DFT results

formula, system, method, remark, stable charge with the Fermi level at the VBM of amorphous Si3N4 [e], stable charge with the Fermi level at the CBM of amorphous Si3N4 [e]
O on N's site near the interface of SiO2 on Si3N4, "0.5 Å into the amorphous Si3N4 from interface 2, at a site bonded to 3 Si", TASK, one site in one model; shallow levels aren't counted, 1, -1